DFT results

formula, space group, case, method, remark, result
interstitially incorporated Co in amorphous Al₃O₃N, -, "for q = +3, averaged over cells with only the lowest-energy site of each counted", DFT (r2SCAN), this method missed its lab check; a learned potential made the glass, distance from Co to its nearest atom 1.80 Å
interstitially incorporated Co in amorphous GeO₂, -, "for q = +3, averaged over cells with only the lowest-energy site of each counted", DFT (r2SCAN), this method missed its lab check; a learned potential made the glass, distance from Co to its nearest atom 1.79 Å
germanium, Fd3̄m, "Co on an interstitial site at the Shockley partial with a 90° angle between Burgers vector and dislocation line, Burgers vector 1/6⟨112⟩, line along ⟨110⟩, glide plane (111), core structure: glide set, with the double-period reconstruction, one defect per 16.1 Å of line", DFT (r2SCAN), -, "distance from Co to its nearest atom (in the bulk, charge +1) 2.52 Å; Löwdin charge of Co (in the bulk, charge +1) 0.80 e; Hirshfeld moment of Co (in the bulk, charge +1) 1.75 μB"
interstitially incorporated Co in amorphous ZrO₂, -, "for q = +3, averaged over cells with only the lowest-energy site of each counted", DFT (r2SCAN), this method missed its lab check; a learned potential made the glass, distance from Co to its nearest atom 1.82 Å